[LAK] WMoO6 (Cmm2) (remark: doubtful: it includes the strain energy of another functional's geometry): formation energy = -2.28 eV per atom
[SevenNet-0 (machine-learned potential)] Mo2Co3Ni3 (#99): formation energy = -0.13 eV per atom
[GGA-PBE] Pb3Zn2S3Se2 (#160): formation energy = -0.47 eV per atom
[SevenNet-0 (machine-learned potential)] Ca2SbPO6 (#225): formation energy = -2.03 eV per atom
[r²SCAN] Pd3Cd3Al2 (#25) (remark: doubtful: it includes the strain energy of another functional's geometry): formation energy = -0.33 eV per atom
[SevenNet-l3i5 (machine-learned potential)] Hg3Se2Te (Imm2): formation energy = -0.19 eV per atom
[r²SCAN] In2Ga2SbAs3 (#160) (remark: doubtful: it includes the strain energy of another functional's geometry): formation energy = -0.29 eV per atom
[r²SCAN] HfTi2TaSi8 (#6): formation energy = -0.47 eV per atom